First-principles data

| Crystal | Symmetry | Method | Energy of mixing from Ge4RuP4 and Sn4RuP4 in the P1 structure [meV/atom] |
|---|---|---|---|
| SnGe3RuP4 | P1 | HSE | 34.63 |